1. KTiPBr2 (P-6m2, hexagonal), using the KHfPBr2 cell parameters: PBEsol bulk modulus 26 GPa